Simulation summary

The reaction O-H* + SiHMe3 → O-SiMe3* + H2 (first ligand exchange) on α-Al2O3(0001) hydroxylated to 15.3 bridging OH/nm² (cell area 1.37 nm²) was studied in RPBE//r2SCAN+rVV10 (remark: not checked against measurements), where its initial-state adsorption energy ΔE_ads (negative if energetically favourable) equals 0.25 eV, its energy of reaction ΔEr (reactants and products both separated) equals 1.45 eV, its ΔE_rxn (separated reactants → separated products, best site found) equals 0.20 eV, its energy of reaction with all products still adsorbed, relative to the isolated reactants equals 1.48 eV and its energy change on desorption of the product molecule (adsorbed → gas) equals -0.03 eV.
Within rev-vdW-DF2//r2SCAN+rVV10, the reaction Si-H* + Mg(EtCp)2 → Si-Mg(EtCp)* + EtCpH (ligand exchange on a hydrogen-ended surface) on H/Si(100)-(2×1) with one H at each end of every dimer (cell area 1.18 nm²) (remark: not checked against measurements) is found to have an initial-state adsorption energy ΔE_ads (negative if energetically favourable) of -0.73 eV, an energy of reaction ΔEr (reactants and products both separated) of 0.40 eV, an energy of reaction with all products still adsorbed, relative to the isolated reactants of -0.16 eV and an energy change on desorption of the product molecule (adsorbed → gas) of 0.56 eV.
The reaction O-GeMe3* + H → O-GeMe2* + CH4 (ligand's removal by a hydrogen atom; following O-H* + GeMe4 → O-GeMe3* + CH4; the grafted Ge is bonded to one O of the surface) on (101) surface of α-cristobalite SiO2 with 4.9 Q³ silanols per nm² (cell area 1.63 nm²) was studied in HSE06-D3(BJ)//r2SCAN+rVV10 with a CCSD(T) cluster correction (remark: not checked against measurements), where its initial-state adsorption energy ΔE_ads (negative if energetically favourable) equals 0.00 eV, its energy of reaction ΔEr (reactants and products both separated) equals -1.04 eV, its energy of reaction with all products still adsorbed, relative to the isolated reactants equals -1.22 eV and its energy change on desorption of the product molecule (adsorbed → gas) equals 0.18 eV.
The ligand transfer F* + SiHCl(CH3)2 → Cl* + SiHF(CH3)2, which hands Cl to a top Si atom (originally bonded to 3 N and 1 F) on β-Si3N4(0001) at a coverage of 6.0 F nm⁻² plus 6.0 NH nm⁻² (1.50 nm² supercell) was studied in ωB97M-V//r2SCAN+rVV10 (remark: not checked against measurements), where its initial-state adsorption energy E_ads (negative values indicate binding) equals -0.57 eV, its reaction energy at infinite separation of both reactants and products equals 0.22 eV, its energy of the adsorbed products relative to the separated reactants, before desorption equals -0.28 eV and its energy of the desorbed gaseous product relative to its adsorbed state equals 0.51 eV.
The reaction Ga(CH3)3(g) → Ga(CH3)2* + CH3* (dissociative adsorption; Ga(CH3)2 goes to the As atom and CH3 to the In atom) at a threefold atom at the trench's edge and the dimer atom that it bears (bare In and bare As) on clean InAs(001)-β2(2×4) (2.96 nm² supercell) was studied in HSE06-D3(BJ)//r2SCAN+rVV10 (remark: not checked against measurements), where its binding energy before reaction (negative if bound) equals -0.92 eV and its reaction energy ΔE, separated reactants → product equals -1.38 eV.
Within RPBE//r2SCAN+rVV10, the reaction Ge2H6(g) → GeH3* + GeH3* (dissociative adsorption; GeH3 goes to the Ge atom and GeH3 to the Ga atom) at the two atoms of one dimer (bare Ge and bare Ga) on otherwise H-covered Ge(001)-2×1 (2.56 nm² cell) (remark: not checked against measurements) is found to have a binding energy before reaction (negative if bound) of 0.23 eV and a reaction energy ΔE, separated reactants → product of -0.70 eV.
Within RPBE//r2SCAN+rVV10, the etch step (*O)2Si(OH)2 + H2O(g) → (*O)Si(OH)3 + *OH (H2O breaking the Si-O back bond, with a neighbouring group of the surface as the proton's relay; once the site has reacted with 1 H2O) on amorphous Si2N2O surface with 1.7 NH2/nm², 3.4 OH/nm² and 3.4 NH/nm² (Si center with Si-O distances of 1.60, 1.63, 1.63 and 1.63 Å before reaction, 1.63 Å bond cleaved, 1.18 nm² simulation cell) (remark: not checked against measurements; one patch of a glass that a learned potential made; one site of one small amorphous model; the surface is metastable, as it has a lower form) is found to have a binding energy of the reactant to the surface (negative if bound) of -0.43 eV and a ΔE_rxn (separated reactants → product, best site found) of -1.12 eV.
Within HSE06-D3(BJ)//r2SCAN+rVV10, the etch step SF4(g) → F (on 1 Ti) + SF3 (on 1 O) (SF4 breaking its S-F bond) on bare anatase TiO2(101) (1.16 nm² cell) (remark: not checked against measurements; the adsorbed state has already changed a bond) is found to have a binding energy of the reactant to the surface (negative if bound) of -0.96 eV.
Within HSE06-D3(BJ)//r2SCAN+rVV10 with a CCSD(T) cluster correction, the etch step (*Si)3CH + HF(g) → (*Si)3CF + H2(g) (HF replacing H) on H-terminated 4H-SiC(000-1) (one H per surface C atom) (cell area 0.98 nm²) (remark: not checked against measurements; on the hexagonally stacked one of this polytype's two terraces) is found to have a binding energy of the reactant to the surface (negative if bound) of -0.17 eV, an energy of reaction for infinitely separated reactants and products of 1.57 eV, a reaction energy ΔEr (free reactants to adsorbed products, desorption excluded) of 1.50 eV and an energy required to desorb the volatile reaction product of 0.07 eV.
The etch step Br2(g) → Br (on 1 O) + Br (on 2 In) (Br2 breaking its Br-Br bond) on bare bixbyite In2O3(111) (1.78 nm² cell) was studied in rev-vdW-DF2//r2SCAN+rVV10 (remark: not checked against measurements), where its binding energy of the reactant to the surface (negative if bound) equals -0.80 eV and its ΔE (separated reactants → product) equals -1.31 eV.
Within HSE06-D3(BJ)//r2SCAN+rVV10, the reaction O-GaEt2* + N2O → O-GaEt(OEt)* + N2 (oxidant's insertion; following O-H* + GaEt3 → O-GaEt2* + C2H6; the grafted Ga is bonded to one O and one OH of the surface) on hydroxylated β-Ga2O3(010) with 5.8 terminal and 5.8 bridging OH/nm² (1.37 nm² supercell) (remark: not checked against measurements) is found to have a binding energy before reaction (negative if bound) of -0.31 eV, an E_rxn (separated products vs. separated reactants) of -3.27 eV, a reaction energy ΔE, separated reactants → separated products, at the most favorable site found of -3.70 eV, an E(adsorbed products) − E(separated reactants), before desorption of -3.47 eV and an energy needed to release the adsorbed product into the gas phase of 0.20 eV.
The reaction AsH3(g) + Cl* → AsH2* + HCl(g) (exchange with a surface group; the molecule's H atom bonds to the surface group's Cl atom, and the rest of the molecule stays on the surface) at a surface In atom on otherwise clean InP(110) (a neighbouring P bears H, 1.47 nm² cell) was studied in RPBE//r2SCAN+rVV10 (remark: not checked against measurements), where its binding energy before reaction (negative if bound) equals -0.23 eV, its E_rxn (separated products vs. separated reactants) equals 0.78 eV, its E(adsorbed products) − E(separated reactants), before desorption equals 0.76 eV and its energy needed to release the adsorbed product into the gas phase equals 0.02 eV.
The reaction S-H* + TiCl4 → S-TiCl3* + HCl (first ligand exchange) on Ge(100)-(2×1):SH,H with one SH and one H per dimer and the SH groups aligned along one side of the row (1.28 nm² supercell) was studied in HSE06-D3(BJ)//r2SCAN+rVV10 (remark: not checked against measurements), where its binding energy before reaction (negative if bound) equals -0.67 eV, its E_rxn (separated products vs. separated reactants) equals 0.07 eV, its reaction energy ΔE, separated reactants → separated products, at the most favorable site found equals -0.07 eV, its E(adsorbed products) − E(separated reactants), before desorption equals 0.06 eV and its energy needed to release the adsorbed product into the gas phase equals 0.00 eV.
The ligand transfer F* + Ga(CH3)3 → CH3* + GaF(CH3)2, which hands CH3 to a top Zr atom (originally bonded to 5 F and 3 O) on fluorinated (-111)-oriented slab of monoclinic ZrO2 with 18.0 × 10¹⁴ fluorine atoms per cm² (1.33 nm² supercell) was studied in ωB97M-V//r2SCAN+rVV10 (remark: not checked against measurements; the starting site has a lower form; the surface is metastable, as it has a lower form), where its initial-state adsorption energy E_ads (negative values indicate binding) equals -0.58 eV, its reaction energy at infinite separation of both reactants and products equals 0.96 eV, its energy of the adsorbed products relative to the separated reactants, before desorption equals -0.47 eV and its energy of the desorbed gaseous product relative to its adsorbed state equals 1.43 eV.
The reaction OH* + H2S → SH* + H2O (surface group's replacement) on hydroxylated rutile-SnO2(110) carrying 4.7 terminal OH nm⁻² and 4.7 bridging OH nm⁻² (1.29 nm² supercell) was studied in RPBE//r2SCAN+rVV10 (remark: not checked against measurements; sensitive to the slab's thickness), where its binding energy before reaction (negative if bound) equals 0.02 eV, its E_rxn (separated products vs. separated reactants) equals -0.01 eV, its E(adsorbed products) − E(separated reactants), before desorption equals 0.09 eV and its energy needed to release the adsorbed product into the gas phase equals -0.10 eV.
Within rev-vdW-DF2//r2SCAN+rVV10, the reaction O-H* + WF6 → O-WF5* + HF (first ligand exchange) on hydroxylated monoclinic HfO2(-111), with 2.3 terminal OH, 2.3 bridging OH and 2.3 H2O per nm² (cell area 1.31 nm²) (remark: not checked against measurements; includes a rearrangement of the surface) is found to have an initial-state adsorption energy ΔE_ads (negative if energetically favourable) of -2.05 eV.
The reaction AsH3(g) → AsH2* + H* (dissociative adsorption; AsH2 goes to the As atom and H to the Si atom) at the two atoms of one dimer (bare Si and bare As) on clean Si(001) 2×1 (2.36 nm² supercell) was studied in rev-vdW-DF2//r2SCAN+rVV10 (remark: not checked against measurements; the adsorbed state is at another site), where its binding energy before reaction (negative if bound) equals -0.87 eV.
Within HSE06-D3(BJ)//r2SCAN+rVV10, the etch step (*Si)2SiCl2 + HCl(g) → (*Si)SiCl3 + *SiH (HCl breaking the Si-Si back bond; once the site has reacted with 1 HCl) on Si0.5Ge0.5(100)(2×1) with two Cl per dimer (one on each atom) (initial coordination shell of Si: two Cl at 2.06 and 2.07 Å, two Si at 2.36 and 2.38 Å, rupture of the 2.38 Å bond, supercell area 1.22 nm²) (remark: not checked against measurements; includes the strain of a crowded layer; one random arrangement of the alloy) is found to have a binding energy of the reactant to the surface (negative if bound) of -0.18 eV and a ΔE_rxn (separated reactants → product, best site found) of -0.60 eV.
The etch step *Ga + *AsH2 + HBr(g) → *Ga-Br + AsH3(g) (HBr turning AsH2 into AsH3; once the site has reacted with 2 HBr) on bare (110) surface of GaAs (cell area 1.35 nm²) was studied in r2SCAN+rVV10 (remark: not checked against measurements), where its binding energy of the reactant to the surface (negative if bound) equals -0.68 eV, its energy of reaction for infinitely separated reactants and products equals -0.16 eV, its reaction energy ΔE at the most favourable site found (isolated reactants to isolated products) equals -0.61 eV and its reaction energy ΔEr (free reactants to adsorbed products, desorption excluded) equals -1.19 eV.
Within ωB97M-V//r2SCAN+rVV10, the ligand transfer F* + In(CH3)3 → CH3* + InF(CH3)2, which hands CH3 to a top Al atom (originally bonded to 4 F and 2 O) on AlOF in the amorphous phase (1.39 nm² supercell) (remark: not checked against measurements; one site of one small amorphous model; the starting site has a lower form) is found to have an initial-state adsorption energy E_ads (negative values indicate binding) of -1.42 eV, a reaction energy at infinite separation of both reactants and products of 1.00 eV, an energy of the adsorbed products relative to the separated reactants, before desorption of -0.05 eV and an energy of the desorbed gaseous product relative to its adsorbed state of 1.05 eV.
The ligand transfer F* + GeCl4 → Cl* + GeFCl3, which hands Cl to the added Al atom (originally bonded to 5 F) on α-AlF3(01-12) carrying one AlF3 adspecies (1.92 nm² supercell) was studied in ωB97M-V//r2SCAN+rVV10 (remark: not checked against measurements), where its initial-state adsorption energy E_ads (negative values indicate binding) equals -0.71 eV, its energy of the adsorbed products relative to the separated reactants, before desorption equals 0.23 eV and its reaction energy ΔE = E(separated products) − E(separated reactants), lowest-energy surface structure found equals 0.38 eV.
The ligand transfer Cl* + Hacac → acac* + HCl, which hands acac to a top Pd atom (originally bonded to 4 Cl) on α-PdCl2 (110) (1.55 nm² supercell) was studied in r2SCAN+rVV10 (remark: not checked against measurements), where its initial-state adsorption energy E_ads (negative values indicate binding) equals -0.65 eV, its energy of the adsorbed products relative to the separated reactants, before desorption equals 1.81 eV and its reaction energy ΔE = E(separated products) − E(separated reactants), lowest-energy surface structure found equals 1.03 eV.
The reaction Mg(C5H5)2(g) + H* → MgC5H5* + C5H6(g) (exchange with a surface group; the molecule's C atom bonds to the surface group's H atom, and the rest of the molecule stays on the surface) at a surface N adatom on GaN(0001)-2×2, N adatom structure, H-covered (1.05 nm² supercell) was studied in ωB97M-V//r2SCAN+rVV10 (remark: not checked against measurements; a bond of the adsorbed molecule has already changed), where its binding energy before reaction (negative if bound) equals -1.20 eV.
The reaction Cl(g) + H* → HCl(g) (abstraction by a radical) at a surface Ge atom on H-covered Ge(001)-2×1 (2.56 nm² cell) was studied in HSE06-D3(BJ)//r2SCAN+rVV10 with a ωB97M-V cluster correction (remark: not checked against measurements; an electron probably moves on adsorption; other bonds change too; the surface has already gained unpaired spins), where its binding energy before reaction (negative if bound) equals -1.76 eV.